compound; space group; system; method; remark; result
Ge3S2Se4; P3m1; -; PBE+D3(BJ); doubtful; density of states N(E) averaged over approximately EF ± 0.2 eV 0.190 states/eV per atom
cubic perovskite BaNbO₃; -; -; AM05; -; density of states N(E) averaged over approximately EF ± 0.2 eV 0.243 states/eV per atom
Nb1 Ni1 Ru1 Si2; I-4m2; on the lattice of ZrRuNiSi2; DFT (LDA); -; density of states N(E) averaged over approximately EF ± 0.2 eV 0.597 states/eV per atom
hexagonal manganese telluride; -; -2% biaxial strain in the (0001) plane; DFT (LDA); doubtful; density of states N(E) averaged over approximately EF ± 0.2 eV 0.214 states/eV per atom
W5Mo2; Fmmm; +3% biaxial strain in the (001) plane, other dimensions held; DFT-PBE; -; "density of states N(E) averaged over approximately EF ± 0.2 eV 0.518 states/eV per atom; energy relative to the unstrained structure 55.98 meV/atom; mean biaxial stress (tension positive) 17.45 GPa"
Pt2 Se6 Sn1; P-3m1; +3% uniaxial strain along [0001]; rev-vdW-DF2; -; density of states N(E) averaged over approximately EF ± 0.2 eV 0.149 states/eV per atom
Pt2 S1 Se3; Cm; +1.6% biaxial strain in the (100) plane; DFT-PBE; -; density of states N(E) averaged over approximately EF ± 0.2 eV 0.195 states/eV per atom
Al6 Co2 Ir1; P4/mmm; at 4 GPa; DFT-PBEsol; -; density of states N(E) averaged over approximately EF ± 0.2 eV 0.432 states/eV per atom